{"formula": "Ag2SiTe2Se", "sg": "Cmc2_1, No. 36", "case": "temperature: 300, bands: hse06, carriers: holes, doping: 19", "xc": "r²SCAN's bands fitted to HSE06's (with spin-orbit coupling)", "band gap of the bands used, in HSE06 with spin-orbit coupling [eV]": 1.03}